Computed values

GePtS2Te2 [P-3m1] was studied in BEEF-vdW, where its computed band gap equals 0.00 eV.